DFT results

When a Zn atom (with a share of the trapped electrons; neighbours O at 1.98, 2.00 and 2.18 Å; nearest metal Zn at 2.46 Å; 1.67 Å from the defect) at an O vacancy (charge 0; the missing O was bonded to 4 Zn; nearest metals Zn at 1.7 Å, Zn at 1.7 Å, Zn at 1.8 Å, Zn at 2.4 Å and Zn at 3.2 Å) in amorphous indium zinc oxide with an atomic In:Zn ratio of 1:5 is calculated with HSE06 ΔSCF on r²SCAN geometries (remark: not checked against measurements; a learned potential made the glass), the core-level Zn 2p binding-energy shift (relative to its element's mean in the defect-free film) is 0.27 eV. When an Al atom (in C4H10Al; bonded to 2 C, and to 2 O of the surface) of the adsorbed product of the step O-H* + AlEt3 → O-AlEt2* + C2H6 on hydroxylated hexagonal La<sub>2</sub>O<sub>3</sub>(0001) with a surface OH concentration of 10.0 × 10¹⁴ cm⁻² (at a coverage of 0.83/nm²) is calculated with r²SCAN ΔSCF on r²SCAN+rVV10 geometries (remark: not checked against measurements; one of several forms of this termination; the surface is metastable, as it has a lower form; the product may have lower forms), the initial-state part of the Al 2p3/2 shift (relative to Al bonded to 3 C in gaseous AlEt3) is -1.50 eV. When the complex formed by a titanium-on-silicon substitution and an arsenic-on-silicon substitution in 4H-SiC (ground-state structure at each charge state q) is calculated with HSE (remark: the pair may not be bound; not checked against measurements), the relaxation volume (charge +1, Fermi level at the valence band top) is 7.0 Å³, the relaxation volume (charge +1, Fermi level at the conduction band bottom) is 7.4 Å³, the slope of the formation energy with tensile biaxial strain in the (001) plane (charge +1, Fermi level at the valence band top) is -251 meV/%, the slope of the formation energy with tensile strain under uniaxial stress along [100] (charge +1, Fermi level at the valence band top, minimum over orientations) is -100 meV/% and the slope of the formation energy with tensile strain under uniaxial stress along [100] (charge +1, Fermi level at the valence band top, maximum over orientations) is -99 meV/%. When the reaction H2O(g) + C2H5* → OH* + C2H6(g) (exchange with a surface group; the molecule's H atom bonds to the surface group's C atom, and the rest of the molecule stays on the surface) at a surface Ga atom on (0001) surface of GaN, hydrogen-terminated away from the reaction site (H coverage of 3/4 monolayer, adjacent Ga-H group, surface supercell of 1.05 nm²) is calculated with r²SCAN+rVV10, the Bader charge of the reacting Ga atom at the transition state is 1.62 e, the Bader charge of the reacting C atom at the transition state is -0.46 e, the Bader charge of the reacting O atom at the transition state is -1.21 e and the Bader charge of the reacting H atom at the transition state is 0.45 e. We ran r²SCAN+rVV10 on C diffusion in bulk Ir (remark: the same calculation in r2SCAN missed its lab check) and found that its energy of the substitutional C above the most stable state of C there is 0.72 eV and its energy of the interstitial C above the most stable state of C there is 0.00 eV. We ran HSE06 on r²SCAN geometries on Cd on Ga's site at the Sb core of the 90° Shockley partial in GaSb (F-43m) (Burgers vector 1/6⟨112⟩, line along ⟨110⟩, glide plane (111), core structure: glide set, with the double-period reconstruction, one defect per 17.3 Å of line) (remark: the same calculation in r2SCAN missed its lab check in Si; includes the potential of a charged line, which depends on the cell; an electronic state is unsure) and found that its binding energy to the dislocation (positive if they attract, Fermi level 0.1 eV above the valence band) is 0.62 eV and its binding energy to the dislocation (positive if they attract, Fermi level 0.58 eV above the valence band) is 0.62 eV. We ran HSE on a barium-on-zirconium substitution in monoclinic ZrO<sub>2</sub> (P2<sub>1</sub>/c) (total magnetic moment 1 μB for q = +1 and 0 μB for q = 0) (remark: the same atoms are lower as another defect; such energies were too low in their lab check) and found that its vertical emission energy if radiative (electron capture at charge +1) is 3.10 eV. We ran BEEF-vdW on rev-vdW-DF2 geometries on an ordered monolayer of the thiol C6H6S (R-SH → RS* + H*, R = phenyl, H* on a surface anion) on uncoated MgO(100) substrate (3.79 molecules per square nanometre, with 2 in the computational cell) (remark: this kind of calculation missed its lab check; such changes were mostly too negative; protons moved, so the layer isn't quite the equation's product) and found that its change in work function on coating (the step in the vacuum level, with no band bending) is 0.84 eV. We ran r²SCAN on an O atom (bonded to 3 In and 1 Zn; to 3 In without the defect; 3.05 Å from the defect) at an O vacancy (charge 0; the missing O was bonded to 4 In; nearest metals In at 1.9 Å, In at 2.3 Å, In at 2.5 Å, In at 2.7 Å and Zn at 3.1 Å) in amorphous indium zinc oxide with an atomic In:Zn ratio of 5:1 (remark: not checked against measurements; a learned potential made the glass; it may ionize in a larger cell; with the core hole its sign may differ) and found that its initial-state O 1s binding-energy shift (relative to its element's mean in the defect-free film) is -0.01 eV and its initial-state O 1s binding-energy shift (relative to the same atom without the defect) is 0.21 eV. We ran r²SCAN+rVV10 on the Ti cluster of 2 atoms on the hydroxylated α-Al<sub>2</sub>O<sub>3</sub>(0001) surface, with 15.3 bridging OH per nm² (lowest-energy isomer located, incl. any surface reaction) (remark: this method missed its lab check; it reacts with the surface, and a lower structure may well be missing) and found that its energy per atom relative to the bulk metal is 0.11 eV and its binding energy per atom against free atoms (positive if bound) is 4.76 eV. When a substrate-free HfO<sub>2</sub> film 2 cation layers thick, cut parallel to the (001) plane of the tetragonal P42/nmc crystal (top and bottom surfaces each with 2 H<sub>2</sub>O added per 25 Å², Miller indices of the 3.6 × 3.6 × 5.2 Å cell) is calculated with PBEsol on r²SCAN+rVV10 geometries (remark: the same calculation in r2SCAN+rVV10 missed its lab check; it may have no barrier to the lower form; the bare film was held to its symmetry; only metastable), the energy change from the bare film (per H2O taken up, negative if favorable) is -1.138 eV. When Bi on Al's site in NbAl3 (I4/mmm) (the lowest of the inequivalent sites) is calculated with PBEsol on r²SCAN geometries (remark: not checked against measurements), the solution energy (against bulk Bi and bulk Al) is 2.19 eV.